1. In3AuPt2Zr3Li2 [I-4m2, No. 119]: HSEsol, of the electrons alone, at long wavelengths birefringence 0.023, refractive index 4.075